DFT-r2SCAN gives ZnZrNb2O8 (C2/c) an average surface energy of the equilibrium crystal shape of 0.95 J m-2, a Wulff area fraction of the main facet family of 32 %, an equilibrium morphology flatness of 1.6, a degree of elongation of the equilibrium particle shape of 1.361, a particle sphericity from the Wulff construction of 0.87 and an energy of formation for a particle 5 nanometres in size of -2.826 eV atom⁻¹.
r2SCAN+rVV10 gives the (211) A15 Ti3Ir surface (Pm-3n) a work function Φ of 3.85 eV.